First-principles data

* Cs2SrCaI6 (Fm-3m): PBEsol electron effective mass 0.31 m_e